compound & symmetry & method & Re εr at 633 nm wavelength & ε″(633 nm) \\
\hline
ordered TiGe0.5Si1.5 & Pmmn, orthorhombic & r2SCAN & 11 & 25 \\
ZnCuNi2 & P4/mmm, tetragonal & r2SCAN & -7.4 & 19 \\
Nb12Ga3Si & Pmmm & r2SCAN & 1.4 & 27 \\
Ag2Au6Sn & C2/m & r2SCAN & -19 & 14 \\
Pt2Mg3Ge3 & Cmcm, orthorhombic & r2SCAN & -1.2 & 17 \\
Al2MnSc6 & P-62m, hexagonal & r2SCAN & -0.58 & 13 \\
NaCl-type neodymium monosulfide & - & r2SCAN & -6.7 & 1.3 \\
InPt5Te & P4/mmm, tetragonal & r2SCAN & -9.2 & 31 \\
Ga2InRh5Ca2 & P4/mbm, tetragonal & r2SCAN & -2.9 & 18 \\
Mg3Pd4Ga4 & Immm & r2SCAN & -16 & 17 \\
Ni2HgS3 & P-3m1, trigonal & r2SCAN & 4.6 & 18 \\
Mn4ZnC2P & P-6m2 & r2SCAN & 5.7 & 27 \\
Cu8As2P & Immm, orthorhombic & r2SCAN & -6.3 & 18 \\
lutetium tetraboride & P4/mbm, tetragonal & r2SCAN & 0.62 & 7.2 \\
MgPd4Ga3 & R-3m & r2SCAN & -6.5 & 3.5 \\
AgSr2Ge2Si & Fmmm, orthorhombic & r2SCAN & 13 & 15 \\
NiY4S3 & P2/c, monoclinic & r2SCAN & 1.8 & 8.3 \\
CdCu4Er & F-43m, cubic & r2SCAN & -13 & 30 \\
Al8Cu4Tm & I4/mmm, tetragonal & r2SCAN & -4.3 & 34 \\
Al9Pd3Y & R32, rhombohedral & r2SCAN & 7.8 & 22 \\
GaCdRb2Sb2 & Ibam, orthorhombic & r²SCAN+rVV10 & 12 & 15 \\
In2Au4AgCa & R-3m, rhombohedral & r2SCAN & -17 & 11 \\
Ag4BaAs3 & P4/mmm, tetragonal & r2SCAN & 5.5 & 8.0 \\
ZnBi2Ba3O9 & P-3m1, trigonal & r2SCAN & 4.7 & 2.0 \\